First-principles data

Calculations on C13H11CuNO4 in Cc with r2SCAN+rVV10 shifted to the HSE06 gap yield a refractive index at 589 nm (at 47° from c) of 1.89, a refractive index at 589 nm (along b) of 1.89 and a refractive index at 589 nm (at 35° from a) of 2.10.